PBEsol predicts that hexagonal ordered SrZnGe$_{0.5}$Sn$_{0.5}$ (No. 187) has a lowest optical phonon at the zone centre (negative if imaginary) of 53.36 cm⁻¹.
r²SCAN predicts that monoclinic Pb$_{7}$STe$_{6}$ (No. 12) ((001) plane strained biaxially by +1%) has a longest distance from S to its first shell of neighbours of 3.097 Å and a strain normal to the (001) plane of -0.717 %.
AM05 predicts that rhombohedral Ba$_{3}$RuS$_{6}$ (No. 167) has a density of states within about 0.4 eV of the Fermi level of 0.905 states/eV per atom.
HSE03 gives tetragonal Mn$_{2}$SnAl (No. 123) a calculated band gap of 0.00 eV.
OFR2 predicts that orthorhombic Ti$_{2}$NbVSi$_{4}$ (No. 47) ((010) plane strained biaxially by -1.5%) has a density of states within about 0.2 eV of the Fermi level of 0.483 states/eV per atom, an energy relative to the unstrained cell of 7.165 meV/atom and a mean in-plane stress, positive in tension of -5.607 GPa.
PBEsol gives orthorhombic ordered CdS$_{0.2}$Te$_{0.8}$ (No. 44) an elastic Debye temperature of 168.6 K.
HSE06 predicts that monoclinic NaNiO$_{2}$ (No. 13) has a calculated band gap of 2.50 eV.
PBEsol gives rhombohedral Sn$_{8}$Si$_{7}$C (No. 160) (under 1 GPa pressure) a volume of 25.1 Å³/atom.